formula & system & theory & remark & surface-modification-induced change in vacuum level relative to the electrostatic potential at the slab center [eV] \\
\hline
initially clean amorphous Al$_2$O$_3$ with 5.4 O atoms per nm² each replaced by 2 F & cell area 1.11 nm² & HSE06//r2SCAN+rVV10 & a rebuilt layer, which a real surface needn't reach; one patch of a glass that a learned potential made; the slab may be too thin & 1.75 \\
hexagonal 4H-SiC(11-20), initially bare, with O adsorbed at 22.4 per nm² & cell area 1.07 nm² & RPBE//r2SCAN+rVV10 & a lower structure may exist; a rebuilt layer, which a real surface needn't reach; r2SCAN+rVV10 missed its lab check on level shifts & 1.38 \\
initially bare anatase TiO2(001), after adsorbing 5.5 HBr per nm² & 1.28 nm² cell & rev-vdW-DF2//r2SCAN+rVV10 & a rebuilt layer, which a real surface needn't reach; the starting surface has a lower form & 1.17 \\
GaN(10-10) whose top Ga and N atoms carry one OH and one H respectively, after Cl has displaced 2.0 OH per nm² & cell area 0.99 nm² & r2SCAN+rVV10 & - & 0.52 \\
germanium (100) surface, initially bare with p(2×2) buckled dimers, with 9.4 × 10¹⁴ N atoms/cm² adsorbed & cell area 1.28 nm² & r2SCAN+rVV10 & a rebuilt layer, which a real surface needn't reach; this method missed its lab check on level shifts & -0.11 \\
(0001) surface of hexagonal La$_2$O$_3$, initially bare, after adsorbing 1.7 HCl per square nanometre & cell area 1.20 nm² & HSE06//r2SCAN+rVV10 & - & 0.37 \\
Si(111) with a full top-site H termination (one H per top Si atom) after adsorbing 5.2 HF per nm² & cell area 1.15 nm² & rev-vdW-DF2//r2SCAN+rVV10 & a rebuilt layer, which a real surface needn't reach; r2SCAN+rVV10 missed its lab check on level shifts & 0.91 \\
diamond(100)-(2×1), with one H on each dimer atom, after adsorbing 4.0 HCl per nm² & 1.01 nm² cell & RPBE//r2SCAN+rVV10 & a rebuilt layer, which a real surface needn't reach; r2SCAN+rVV10 missed its lab check on level shifts & 0.73 \\